Simulation summary

Formula; Case; Theory; Remark; Result
amorphous SiO2 after drying, with 1.4 free OH/nm² and exposed, strained Si centers; "surface Si atom (bonded to 4 O, and to N of the adsorbate; 1.5 Å below the adsorbate-free surface's top heavy atom) beside intact adsorbed SiMe3(NMe2), adsorbed at an areal density of 0.69/nm²"; r²SCAN on r²SCAN+rVV10 geometries; "one small patch, and a learned potential made the glass; the surface is metastable, as it has a lower form"; "Bader charge on Si in the ground state 3.20 e; Bader charge on core-ionised Si, counting the hole's positive charge 3.22 e"
clean Si(100)-p(2×2) with buckled dimers; "surface Si atom (bonded to 3 Si, and to O of the adsorbate; 0.5 Å below the adsorbate-free surface's top heavy atom; one of 2 alike) beside intact adsorbed Ti(OMe)4, adsorbed at an areal density of 0.85/nm²"; r²SCAN on r²SCAN+rVV10 geometries; -; "Bader charge on Si in the ground state 0.38 e; Bader charge on core-ionised Si, counting the hole's positive charge -0.45 e"
clean RuAl(110) surface; Si atom (bonded to 3 C and Cl) of intact adsorbed SiMe3Cl, adsorbed at an areal density of 1.00/nm²; r²SCAN on r²SCAN+rVV10 geometries; at best metastable, as a reacted form is lower; Bader charge on Si in the ground state 2.79 e
bare CoSi2(111) slab whose topmost trilayer is Si–Co–Si; "surface Si atom (bonded to H, 3 Co and 3 Si; level with the adsorbate-free surface's top heavy atom) beside reacted GeH4 (split into GeH2 (on Co and Si) and 2 × H (on Si)), adsorbed at an areal density of 0.91/nm²"; r²SCAN on r²SCAN+rVV10 geometries; other products may be lower; "Bader charge on Si in the ground state 1.00 e; Bader charge on core-ionised Si, counting the hole's positive charge -0.05 e"
clean TiN(100) surface; Si atom (bonded to 4 H, and to N of the surface) of intact adsorbed SiH4, adsorbed at an areal density of 0.86/nm²; r²SCAN on r²SCAN+rVV10 geometries; -; "Bader charge on Si in the ground state 2.71 e; Bader charge on core-ionised Si, counting the hole's positive charge 1.81 e; change in adsorbate Bader electron population from the ground state to the core-hole state (overestimates electron transfer) 0.77"
clean (0001) face of Al2O3 in the alpha phase; "Si atom (in C4H12NSi; bonded to 2 C and N, and to O of the surface) of reacted SiMe2(NMe2)2 (split into C4H12NSi (on Al and O) and C2H6N (on Al)), adsorbed at an areal density of 0.73/nm²"; r²SCAN on r²SCAN+rVV10 geometries; other products may be lower; "Bader charge on Si in the ground state 2.92 e; Bader charge on core-ionised Si, counting the hole's positive charge 2.29 e; change in adsorbate Bader electron population from the ground state to the core-hole state (overestimates electron transfer) 0.27"
adsorbate-free Ru (0001) facet; Si atom (bonded to H and 3 N) of intact adsorbed SiH(NMe2)3, adsorbed at an areal density of 0.99/nm²; r²SCAN on r²SCAN+rVV10 geometries; at best metastable, as a reacted form is lower; "Bader charge on Si in the ground state 2.82 e; Bader charge on core-ionised Si, counting the hole's positive charge 2.21 e; change in adsorbate Bader electron population from the ground state to the core-hole state (overestimates electron transfer) 0.80"
4H-SiC; point defect O_{i}, 4H polytype, charge 0, on the C site with 4 Si at 1.88 to 1.90 Å, atom: Si with 1 O at 1.59 Å and 3 C at 1.84 to 1.86 Å, 1.6 Å from the defect; r²SCAN; -; "ground-state Bader charge of Si 2.85 e; change in Si Bader charge relative to the perfect crystal 0.12 e"